Relaxed structures from a DFT study of the reaction N2O* → NO* + N* on Rh(111) precovered with 9.9 O per nm²

They can include metastable forms and reference structures, such as a clean host or a free molecule. Learned potentials proposed many of the starting structures, and made any amorphous part.

A slab (O10Rh64), relaxed in rev-vdW-DF2 with the first 32 atoms held:
74
Lattice="10.7803 0 0 -5.3901 9.336 0 0 0 22.5" pbc="T T F"
Rh 0 1.556 6
Rh 2.695 1.556 6
Rh 5.39 1.556 6
Rh 8.085 1.556 6
Rh -1.347 3.89 6
Rh 1.347 3.89 6
Rh 4.043 3.89 6
Rh 6.738 3.89 6
Rh -2.695 6.224 6
Rh 0 6.224 6
Rh 2.695 6.224 6
Rh 5.39 6.224 6
Rh -4.043 8.558 6
Rh -1.348 8.558 6
Rh 1.348 8.558 6
Rh 4.043 8.558 6
Rh 1.347 0.778 8.2
Rh 4.043 0.778 8.2
Rh 6.738 0.778 8.2
Rh 9.433 0.778 8.2
Rh 0 3.112 8.2
Rh 2.695 3.112 8.2
Rh 5.39 3.112 8.2
Rh 8.085 3.112 8.2
Rh -1.347 5.446 8.2
Rh 1.347 5.446 8.2
Rh 4.043 5.446 8.2
Rh 6.738 5.446 8.2
Rh -2.695 7.78 8.2
Rh 0 7.78 8.2
Rh 2.695 7.78 8.2
Rh 5.39 7.78 8.2
Rh 2.698 4.678 10.35
Rh -1.347 7.011 10.337
Rh 8.094 0.007 10.396
Rh -1.339 2.318 10.379
Rh 1.351 2.322 10.384
Rh 4.043 2.349 10.396
Rh 6.741 2.334 10.387
Rh -2.696 4.669 10.365
Rh 0.003 4.656 10.364
Rh 5.39 4.67 10.361
Rh 1.356 7.015 10.362
Rh 4.04 7.007 10.39
Rh 6.727 7.006 10.372
Rh -2.706 9.333 10.358
Rh 0 9.328 10.378
Rh 5.387 9.321 10.397
Rh 1.306 3.884 12.532
Rh -2.655 6.215 12.521
Rh -0.03 6.191 12.502
Rh 0.012 1.599 12.64
Rh 2.699 1.57 12.617
Rh 5.352 1.562 12.582
Rh 6.718 3.938 12.61
Rh -1.312 3.955 12.564
Rh 2.615 6.159 12.629
Rh 5.404 6.169 12.617
Rh 1.307 8.503 12.645
Rh 4.025 3.899 12.667
Rh -1.309 8.502 12.695
Rh 8.088 1.615 12.757
Rh -4.018 8.535 12.891
Rh 4.009 8.496 12.855
O 4.045 0.816 13.848
O 6.655 0.774 13.831
O 9.479 0.849 13.901
O 1.365 0.937 13.905
O 8.149 3.309 13.859
O 2.546 4.566 13.881
O 5.4 4.638 13.912
O -2.566 7.574 13.915
O 2.547 7.638 13.92
O 5.386 7.608 13.947
